Computed values

Mn diffusion in the fcc Rh matrix, away from grain boundaries by r2SCAN meta-GGA (remark: this method missed its lab check) => Arrhenius activation energy for diffusion, including any point-defect formation term 3.62 eV